DFT results

According to r2SCAN-D4//ωB97X-D3(BJ), the gas-phase dissociative ionization e⁻ + AuMe(PH3) → Au(PH3)⁺ + CH3 + 2 e⁻ (remark: not checked against measurements) has a thermochemical threshold at 0 K of 9.77 eV.
At the ωB97M-V//ωB97X-D3(BJ) level, the gas-phase dissociative ionization e⁻ + ZrCp(OH)3 → Zr(OH)3 + Cp⁺ + 2 e⁻ (remark: not checked against measurements) shows a thermochemical threshold at 0 K of 12.27 eV.